First-principles data

Compound	Space group	System	Functional	Result
hexagonal molybdenum digermanide (MoGe2)	#180	biaxially strained by +1.5% in the (0001) plane	HSE06	elastic strain energy 6.901 meV/atom; average in-plane stress (tensile positive) 4.813 GPa
rhombohedral As2 In5 N2 P1	#160	-	r²SCAN	calculated band gap 0.00 eV
monoclinic Ba1 O8 P2 Te1	#12	-	r²SCAN	cell volume per atom 14.9 Å³/atom
SrSiO3	Pm-3m	-1.5% biaxial strain in the (001) plane	PBEsol	elastic strain energy 5.510 meV/atom; average in-plane stress (tensile positive) -5.862 GPa
orthorhombic Al1 Co1 Fe1 Ga1 Nb2 Ni2	#25	-	PBEsol	near-Fermi-level density of states (DOS, window half-width ≈ 0.2 eV) 0.923 states/eV per atom; spin polarisation in the vicinity of the Fermi level 5.80 %; largest single-site spin moment (m_max) 1.175 μ_B
V3Mn4Ga	R-3m	on the lattice of V3Mn4Si	PBEsol	magnetic moment 0.23 μB per atom
monoclinic Br2 H2 Hf2 Se1 Te1	#6	-	evGW0@PBEsol	calculated band gap 2.49 eV
trigonal Mn1 Nb2 S4 Se2	#156	ferromagnetic	rVV10	ΔE_f -0.87 eV per atom
orthorhombic Cd3 Ge1 S3 Te1	#38	biaxially strained by -1.5% in the (001) plane	r²SCAN	cell volume per atom 26.3 Å³/atom
NaLuTe2	R-3m	-	PBEsol	C13 19.50 GPa; C33 47.15 GPa; C44 19.49 GPa; Poisson's ratio (Voigt–Reuss–Hill average) 0.242; longitudinal sound velocity v_l (polycrystalline) 3.099 km s⁻¹; transverse sound velocity v_t of the polycrystalline aggregate 1.808 km s⁻¹
monoclinic Cd1 Pb3 Sn2 Te6	#12	pressure: 1 GPa	r²SCAN	cell volume per atom 32.2 Å³/atom
monoclinic tricalcium tungstate (Ca3WO6)	#14	-	r²SCAN	lowest photon energy hν with α ≥ 10 μm⁻¹ 4.061 eV; reflectivity R(λ = 589 nm) 13.94 %; refractive index n (λ = 589 nm) 2.191; optical constant k at λ = 589 nm 0.000; refractive index n (λ = 193 nm) 1.591; optical constant k at λ = 193 nm 0.566
orthorhombic ordered Sn0.5Si0.5Pb3	#38	-	r²SCAN	near-Fermi-level density of states (DOS, window half-width ≈ 0.2 eV) 0.472 states/eV per atom
Ba2ZnCd	Imm2	-	PET-OMat-S (machine-learned potential)	cell volume per atom 35.6 Å³/atom
trigonal ordered Si0.5Ge0.5	#156	-	r²SCAN	cell volume per atom 21.3 Å³/atom
triclinic C9H7As3	#2	-	rVV10	ΔE_f 0.30 eV per atom